According to DFT-r2SCAN, NaLi2YSb2 [P-3m1] has a volume of 22.8 Å³ per atom.
According to DFT-PBEsol, AlBN2 [R3m] (at 1.5 GPa) has a volume of 8.1 Å³ per atom.
At the DFT (LDA) level, 1T-SiTe2 (-1.2% equibiaxial strain in (0001)) shows a volume of 25.4 Å³ per atom.
According to DFT-r2SCAN, Mg2Cu6B [Fm-3m] has a volume of 12.5 Å³ per atom.
At the vdW-DF3-opt2 level, Ag2CdSnTe4 [I-42m] shows a volume of 33.5 Å³ per atom.
According to PET-OMat-S (machine-learned potential), Sr2ZnCd3Sn2Si2 [C2] has a volume of 25.2 Å³ per atom.
At the PET-OMat-S (machine-learned potential) level, MgZnCdSe3 [P2_1] shows a volume of 26.7 Å³ per atom.
At the DFT-r2SCAN level, ScTiNi4Al2 [P4/mmm] shows a volume of 13.0 Å³ per atom.
According to HSEsol, Ga2AlNAs2 [Cm] has a volume of 18.4 Å³ per atom.
At the DFT-PBEsol level, MoPt2Zn [P4/mmm] shows a volume of 14.5 Å³ per atom.
According to MACE-MPA-0 (machine-learned potential), TiMoSb [I4mm] has a volume of 17.5 Å³ per atom.
At the DFT-HSE06 level, MgY2GeO6 [R-3] shows a volume of 10.9 Å³ per atom.